According to HSE06 on r2SCAN geometries, an O atom (bonded to 3 In at 2.01 to 2.11 Å) in amorphous oxide with a metal composition of In:Ga:Zn = 3:2:1 (quenched sample no. 4, free of defects) (remark: such values missed their lab check; a learned potential made the glass) has a nuclear quadrupole coupling constant C_Q of ¹⁷O of 4.69 MHz.
At the LAK on r2SCAN geometries level, Ti-doped Ge (Fd-3m, 3.4×10²⁰ cm⁻³, 0.781 at.% substitutional Ti) (periodic arrangement of neutral dopant atoms, undoped bulk r2SCAN cell dimensions, without spin-orbit coupling, E<sub>CBM</sub> evaluated at L) (remark: not checked against measurements) shows a number of delocalized host-band carriers per dopant atom of 0.00.
At the DD-r2SCAN level, Ru substituting for Ge in rutile GeO<sub>2</sub> (P4<sub>2</sub>/mnm) (total magnetization (μB): 3 for q = +1, 2 for q = 0) (remark: such values missed their lab check) shows a Franck–Condon shift d<sub>FC</sub> in charge state +1, from the geometry of charge state 0 of 0.74 eV, a Huang–Rhys factor in charge state +1, starting from the geometry of charge state 0 of 11, an effective phonon energy ħΩ in charge state +1, along the +1/0 configuration coordinate of 59 meV, a Franck–Condon shift d<sub>FC</sub> in charge state 0, from the geometry of charge state +1 of 0.76 eV, a Huang–Rhys factor in charge state 0, starting from the geometry of charge state +1 of 11 and an effective phonon energy ħΩ in charge state 0, along the +1/0 configuration coordinate of 60 meV.
According to ωB97M-V//r2SCAN+rVV10, the etch step (*O)SiF3 + CF3(g) → *OCF3 + SiF3(g) (CF3• breaking the last Si-O back bond, from the O side; once the site has reacted with 2 HF) on amorphous SiO<sub>2</sub> surface with an F coverage of 4.1 nm⁻² (bonded neighbors of one Si in the initial state: F (1.56 Å), F (1.57 Å), F (1.57 Å), O (1.60 Å), lateral cell area 1.45 nm²) (remark: not checked against measurements; one patch of a glass that a learned potential made; one site of one small amorphous model; the surface is metastable, as it has a lower form) has an adsorption energy of the reactant in the initial state, negative when bound of -0.25 eV and an E<sub>rxn</sub>, isolated reactants to isolated products of 1.34 eV.
According to HSE06, the C-C pair (C<sub>Si</sub>–C<sub>Si</sub>) in beta-Si<sub>3</sub>N<sub>4</sub> (total magnetic moment 0 μB for q = 0 and 1 μB for q = -1, metastable configuration at q = -1) (remark: one charge is never the lowest (negative U); the pair isn't bound at some charges) has a mass-weighted atomic displacement between the relaxed 0 and -1 charge states of 0.97 amu^½ Å and a max. atomic displacement, 0/-1 of 0.17 Å.
At the ωB97X-D3(BJ) level, an intermediate of the gas-phase ligand exchange ScCp2Cl + Zn(C2H5)2 → Sc(C2H5)Cp2 + Zn(C2H5)Cl (singlet, with both the old and the new bonds, off the path) shows a separation of the zinc and chlorine atoms between which the reaction forms a bond of 2.39 Å and a Mayer bond order of the Zn–Cl bond formed in the reaction of 0.42.
According to r2SCAN, As substituting for Al in corundum (Al<sub>2</sub>O<sub>3</sub>) (total magnetic moment 1 μB for q = -3 and 0 μB for q = -4, metastable configuration at q = -3) (remark: one charge is never the lowest (negative U); an unsure charge correction; such values missed their lab check) has a Franck–Condon shift d<sub>FC</sub> in charge state -3, from the geometry of charge state -4 of 1.54 eV, a Huang–Rhys factor in charge state -3, starting from the geometry of charge state -4 of 51, an effective phonon energy ħΩ in charge state -3, along the -3/-4 configuration coordinate of 24 meV, a Franck–Condon shift d<sub>FC</sub> in charge state -4, from the geometry of charge state -3 of 1.84 eV, a Huang–Rhys factor in charge state -4, starting from the geometry of charge state -3 of 46 and an effective phonon energy ħΩ in charge state -4, along the -3/-4 configuration coordinate of 34 meV.
At the r2SCAN+rVV10 level, Ag_6 adsorbed on pristine rutile TiO<sub>2</sub>(110) (most stable isomer not lying flat on the surface) (remark: depends on the slab's thickness) shows a shortest Ag-Ag bond length in the cluster of 2.66 Å, a shortest bond length to surface O of 2.19 Å, an overall charge state of the cluster from Bader charge analysis of 1.41 e, a total Hirshfeld spin moment of the cluster of 0.0 μ_B and a metal–support adhesion energy of the whole cluster, with the free cluster held in its adsorbed shape (positive if bound) of 4.39 eV.
At the r2SCAN+rVV10 level, the reaction Hf-O + H2 → Hf-H + H-O of one molecule with one Hf-O bond in amorphous HfAl2O5 (at one 1.93 Å bond picked for a low transition state, with the attacked Hf bonded to 7 O, and the leaving O to 2 Hf at an angle of 150° to the bond) (remark: a learned potential made the glass; the attacked bond doesn't fully break) shows a computed supercell bandgap at the Γ point in the transition state of 4.20 eV and a computed Γ–Γ gap of the periodic cell in the product configuration of 3.69 eV.
At the LAK on r2SCAN geometries level, an O atom (bonded to 2 In, 1 Ga and 1 Zn; 3.79 Å from the defect) at interstitial H (charge +1; as a hydroxyl; nearest metals In at 2.5 Å, Ga at 2.6 Å, In at 2.7 Å, In at 2.7 Å and In at 2.7 Å) in amorphous oxide with a metal composition of In:Ga:Zn = 3:1:1 (remark: such values missed their lab check; a learned potential made the glass) shows a nuclear quadrupole coupling constant C_Q of ¹⁷O of -3.93 MHz.
According to r2SCAN+rVV10, an O atom (bonded to C, and to Ru of the surface; one of 3 alike) of intact adsorbed Cr(CO)6 on pristine ruthenium (0001) substrate (surface coverage 0.99 nm⁻²) (remark: at best metastable, as a reacted form is lower) has an O–C bond length of 1.25 Å, an O–Ru(surf) bond length of 2.10 Å and a perpendicular height above the outermost heavy atom of the adsorbate-free substrate of 2.1 Å.
According to r2SCAN-D4//ωB97X-D3(BJ), the product complex of the gas-phase protolysis Rh(EtCp)(chd) + CH3OH → Rh(CH3O)(chd) + EtCpH (singlet; EtCpH: 1-ethylcyclopentadiene, chd: 1,3-cyclohexadiene) (remark: not checked against measurements) has a H(298 K) − ΣH(free reactants, 298 K) of 66.4 kJ mol⁻¹.
At the harmonic transition-state theory on optB88-vdW//rev-vdW-DF2 level, the CH<sub>3</sub>CH<sub>2</sub>CH<sub>2</sub>C* → CH<sub>3</sub>CH<sub>2</sub>CHC* + H* step on the (001) face of Al/Cu-terminated η2-CuAl, indexed with b < c < a (remark: the same calculation in rev-vdW-DF2 missed its lab check on barriers) shows a log10 k<sub>fwd</sub> (s⁻¹) at 200 °C of 2.5, a log10 k<sub>fwd</sub> (s⁻¹) at 300 °C of 4.4, a log10 k<sub>fwd</sub> (s⁻¹) at 400 °C of 5.7 and a log10 k<sub>b</sub> (s⁻¹ per site, unit coverages) at 300 °C of 7.1.
At the r2SCAN level, an O atom (bonded to 2 In and 1 Zn; to 3 In and 1 Zn without the defect; 3.02 Å from the defect) at interstitial H (charge -1; as a hydroxyl; nearest metals In at 2.6 Å, In at 2.6 Å, In at 2.7 Å, In at 2.8 Å and In at 3.1 Å) in amorphous oxide with a metal composition of In:Ga:Zn = 10:1:1 (remark: not checked against measurements; a learned potential made the glass; it may ionize in a larger cell; metals trap two of the electrons, and in HSE06 such forms are almost never as stable as charge +1; without the cell's charged background, about 0.2 eV higher per unit of positive charge; with the core hole its sign may differ) shows an initial-state O 1s binding energy relative to the average for oxygen in the defect-free film of 0.04 eV and an initial-state O 1s core-level binding energy shift relative to the same atom in the defect-free structure of -0.42 eV.
At the r2SCAN+rVV10 level, a surface Ge atom (bonded to 3 Ge, and to Zr of the adsorbate; 0.3 Å below the adsorbate-free surface's top heavy atom) beside intact adsorbed ZrCl4 on bare Ge(100), with buckled dimers (p(2×2)) (coverage 0.78 per nm²) shows a smallest bond length d(Ge–Ge) of 2.45 Å, a d<sub>max</sub>(Ge–Ge) of 2.51 Å and a substrate–adsorbate bond distance d(Ge–Zr) of 2.74 Å.
At the HSE06 level, C substituting for La in hexagonal La<sub>2</sub>O<sub>3</sub> (total magnetization (μB): 1 for q = -4, 0 for q = -5) (remark: the same atoms are lower as another defect; an unsure charge correction; such energies were too low in their lab check) shows a vertical excitation energy from the defect level to the CBM, initial charge state -5 of 1.92 eV.
At the r2SCAN+rVV10 level, the band of the antisymmetric C-H stretch of CH2 bonded to C and Ir (one mode per cell) at the reacting site after the step Pt(MeCp)Me3 → C9H15Pt* + H* (Pt(MeCp)Me3 dissociates at a C-H bond of the ring's methyl) on pristine Ir(111) slab (1.0 nm² supercell) (remark: such values missed their lab check in r2SCAN+rVV10; the product may have lower forms) shows an ω<sub>harm</sub> of 3135 cm^-1, an anharmonic wavenumber estimated from a Morse potential of 3003 cm^-1 and a harmonic frequency ω of the deuterated analog (D for H) of 2330 cm^-1.
At the LDA level, perovskite SrZrO3 with 1 In for Zr and 1 Ta for Zr in 8 formula units (lowest arrangement found, stress-free, space group P-1, pseudocubic axes a ≤ b ≤ c) (remark: the same calculation in r2SCAN+rVV10 missed its lab check) shows a soft-mode wavenumber along a of 127 cm^-1, a soft-mode frequency along the b axis of 154 cm^-1, an ω<sub>soft</sub> (E ∥ c) of 156 cm^-1, a soft-mode fraction of the ionic dielectric constant along a of 0.11, a ratio of the soft-mode dielectric strength to the ionic permittivity along b of 0.15 and a relative weight of the soft mode in the phonon part of the permittivity (E ∥ c) of 0.15.
At the TASK level, H interstitial near the m-ZrO<sub>2</sub>(001)/a-SiO<sub>2</sub> interface (within amorphous SiO<sub>2</sub>, 0.7 Å off interface 1, attached to 1 O in charge state q = +1, to 1 Si in charge state q = -1) (remark: one site in one model; its depth differs with its charge; the same calculation in HSE06 missed its lab check) shows an E<sub>t</sub> − E<sub>V</sub> (+1/-1, m-ZrO<sub>2</sub>) of 3.65 eV.
At the harmonic transition-state theory on RPBE//rev-vdW-DF2 level, the reaction MoH2Cp2* + O* → MoH2(Cp)* + cyclo[CH(O)CHCHCHCH]* on Mo(111) (remark: the barrier may be far too high, as the path may not begin at the reactant's lowest pose; DFT didn't follow the whole path) shows a log10 k<sub>b</sub> (s⁻¹ per site, unit coverages) at 300 °C of -1.3.
According to LDA, SrZrO<sub>3</sub> (perovskite, 8 f.u.) with Al-for-Zr substitution (×1) and interstitial H (×1) (0 K clamped monodomain response, lowest-energy atomic arrangement found, zero-stress geometry in P1, axes a<sub>pc</sub> ≤ b<sub>pc</sub> ≤ c<sub>pc</sub>) (remark: the same calculation in r2SCAN+rVV10 missed its lab check; the cell is polar, so this may be a frozen ferroelectric's response) has a Tr(ε<sub>static</sub>)/3 of 38.4, a static relative permittivity along the a axis of 40.3, a static dielectric constant along b of 34.9 and a static dielectric constant along c of 40.1.
According to r2SCAN+rVV10//rev-vdW-DF2, the reaction RhCl(CO)2* + O* → RhCl(CO)* + CO2* on Rh(211) precovered with 7.5 O per nm² (1.07 nm² cell) (remark: the same calculation in rev-vdW-DF2 missed its lab check on clean surfaces' barriers; the barrier may be too high, as the path starts above the reactants' lowest state; the layer rearranges into a higher form than its reference, and a lower one may exist; the clean surface's value is doubtful; the barrier may be too low, as DFT didn't follow the whole path; the slab's lower magnetic state isn't used; it binds differently on the clean surface) has a change in transition-state energy from the clean surface, with both energies relative to the gas of 3.17 eV.
According to HISS, a Si dangling bond (backed by one Ge, one O and one Si) near the interface of HfO2/SiO2 on Si0.5Ge0.5(001) strained to Si (0.4 Å into the Si0.5Ge0.5 from interface 4, the lower (001) face of Si0.5Ge0.5 against SiO2, total charge 0, reaction: Si-H + H2O → Si-OH + H2) (remark: one path at one site in one model; the products have a lower arrangement; not checked against measurements) has a final-state energy relative to the isolated neutral passivated site and gas-phase H<sub>2</sub>O of -0.27 eV.
At the r2SCAN ΔSCF on HSE06 geometries level, an N atom (bonded to 1 Al at 1.89 Å and 3 Ga at 1.95 to 1.97 Å; 3.9 Å from the defect's centre; 6.1 Å into the Al0.25Ga0.75N from the interface at the N face (000-1) of Al0.25Ga0.75N) at interstitial H (charge -1; 4.8 Å into the Al0.25Ga0.75N from the interface at the N face (000-1) of Al0.25Ga0.75N) in a stack of Al2O3 on Al0.25Ga0.75N(0001) (remark: atoms' shifts narrowly missed their lab check; one small model of the interface; the glass has partly ordered) shows a N 1s core-level shift (CLS) referenced to the same atom in the defect-free cell of -0.31 eV.